Simulation summary

When Mohr's salt ((NH$_{4}$)$_{2}$Fe(SO$_{4}$)$_{2}$·6H$_{2}$O) is calculated with r2SCAN+U+rVV10 shifted to the HSE06 gap, the onset of direct absorption at 1 per μm is 6.77 eV, the computed onset above band gap is 2.55 eV, the onset of direct absorption at 10 per μm is 8.03 eV, the direct absorption at 589 nm is 0.00 per μm and the efficiency of an ideal solar cell 0.5 μm thick by direct absorption is 0.0 %.
When K$_{2}$Cm$_{2}$Ti$_{3}$O$_{10}$ in I4/mmm is calculated with r2SCAN shifted to the HSE06 gap, the onset of direct absorption at 1 per μm is 4.02 eV, the computed onset above band gap is 0.56 eV, the onset of direct absorption at 10 per μm is 4.77 eV, the direct absorption at 589 nm is 0.00 per μm and the efficiency of an ideal solar cell 0.5 μm thick by direct absorption is 0.3 %.